Simulation summary

MACE-MPA-0 (machine-learned potential) gives HfTa2C2Si in P-3m1 (at 10 GPa) a volume per atom of 13.0 Å3/atom.
PET-OMat-S (machine-learned potential) predicts that Zr3Ge2SiN8 in Pm (remark: without LO-TO splitting) has a highest phonon wavenumber at q = 0 (without LO–TO splitting) of 905 1/cm.
rSCAN predicts that stannic oxide in P4_2/nmc has a computed lowest direct bandgap of 1.946 eV. When SnO2 (P42/mnm) is measured, the band gap is 3.5 eV (n-type electrode).
DFT-PBE gives cubic barium titanium oxide (+1.5% equibiaxial strain in (110), other strain components zero) an energy relative to the unstrained structure of 6.870 meV per atom and an average in-plane stress (σxx + σyy)/2 (tensile > 0) of 5.460 GPa.